{"compound": "NaNb9C6Se6", "space_group": "P-31m", "method": "r2SCAN meta-GGA", "net moment [μB per atom]": 0.0}
{"compound": "Zr4GaPbC2", "space_group": "P-6m2, hexagonal", "method": "r2SCAN meta-GGA", "net moment [μB per atom]": 0.0}
{"compound": "LuAuO2", "space_group": "R-3m, rhombohedral", "method": "r2SCAN meta-GGA", "net moment [μB per atom]": 0.0}
{"compound": "ScWC2", "space_group": "Fd-3m, cubic", "method": "r2SCAN meta-GGA", "net moment [μB per atom]": 0.0}
{"compound": "ordered Mg0.5Cd0.5S", "space_group": "P-4m2, tetragonal", "method": "r2SCAN meta-GGA", "net moment [μB per atom]": 0.0}
{"compound": "(CH4)(S8)", "space_group": "Imm2", "method": "r2SCAN+rVV10", "net moment [μB per atom]": 0.0}
{"compound": "LiAgGa2O4", "space_group": "P63/mmc, hexagonal", "method": "r2SCAN meta-GGA", "net moment [μB per atom]": 0.0}
{"compound": "KSc18B30Sb6", "space_group": "P-31m, trigonal", "method": "r2SCAN meta-GGA", "net moment [μB per atom]": 0.0}
{"compound": "In2SiF6", "space_group": "Fm-3m", "method": "r2SCAN meta-GGA", "net moment [μB per atom]": 0.0}
{"compound": "ordered Zr0.8Ti0.2C", "space_group": "R-3m, rhombohedral", "method": "DFT (PBEsol)", "net moment [μB per atom]": 0.0}
{"compound": "Zn9S8", "space_group": "Imm2, orthorhombic", "method": "r2SCAN meta-GGA", "net moment [μB per atom]": 0.0}
{"compound": "NaBiS2", "space_group": "C2/m, monoclinic", "method": "r2SCAN+rVV10", "net moment [μB per atom]": 0.0}
{"compound": "CaCu2O4", "space_group": "I41/a, tetragonal", "method": "HSEsol", "net moment [μB per atom]": 0.0}
{"compound": "SrPtSb-type BaPtAs", "method": "r2SCAN meta-GGA", "net moment [μB per atom]": 0.0}
{"compound": "Ba35GdGe16O4", "space_group": "Pm, monoclinic", "method": "r2SCANh", "remark": "the magnetic order is undecided", "net moment [μB per atom]": 0.1}
{"compound": "Pt2Te3", "space_group": "R-3m, rhombohedral", "method": "r2SCAN+D4", "net moment [μB per atom]": 0.0}
{"compound": "Sc2AuZn", "space_group": "Fm-3m, cubic", "method": "r2SCAN meta-GGA", "net moment [μB per atom]": 0.0}
{"compound": "delafossite LaCuO2", "space_group": "R-3m, rhombohedral", "method": "r2SCANh", "net moment [μB per atom]": 0.0}
{"compound": "tugarinovite (MoO2)", "method": "r2SCAN meta-GGA", "net moment [μB per atom]": 0.0}
{"compound": "PtZn3", "space_group": "Pm-3m, cubic", "method": "r2SCAN+rVV10", "net moment [μB per atom]": 0.0}
{"compound": "AgAl5Te2Se6", "space_group": "P2, monoclinic", "method": "r2SCAN+rVV10", "net moment [μB per atom]": 0.0}
{"compound": "Ca5Bi2Se2", "space_group": "C2/m, monoclinic", "method": "r2SCAN+rVV10", "net moment [μB per atom]": 0.0}
{"compound": "MoOsB2", "space_group": "P-6m2", "method": "r2SCAN meta-GGA", "net moment [μB per atom]": 0.0}
{"compound": "Lu3BiS6", "space_group": "C2/m, monoclinic", "method": "r2SCAN+rVV10", "net moment [μB per atom]": 0.0}